DFT results

Task: estimate the PBEsol at r2SCAN's lattice result for C on Al's site next to Ga on Al's site in α-Al2O3 [R-3c] (charge +3, C1 symmetry).
Answer: interatomic distance d_C–O from the defect C, averaged over 3 adjacent O atoms 1.300 Å